scheelite ZrGeO₄, point defect Geᵢ, under the most favorable growth conditions for the defect
functional: r2SCAN with HSE06 band edges
remark: further charges may be stable
energy of formation for net charge +4 with the electron chemical potential at the VBM: -7.84 eV
energy of formation for net charge +3 with the electron chemical potential at the VBM: -3.48 eV
energy of formation for net charge +2 with the electron chemical potential at the VBM: -0.47 eV
energy of formation for net charge +1 with the electron chemical potential at the VBM: 4.16 eV
energy of formation for net charge 0 with the electron chemical potential at the VBM: 7.48 eV

Ca₃(BO₃)₂ (R3̄c), point defect Ge_B, under the most favorable growth conditions for the defect
functional: r2SCAN with HSE06 band edges
remark: further charges may be stable
energy of formation for net charge +1 with the electron chemical potential at the VBM: -0.20 eV
energy of formation for net charge 0 with the electron chemical potential at the VBM: 2.19 eV
energy of formation for net charge -1 with the electron chemical potential at the VBM: 5.40 eV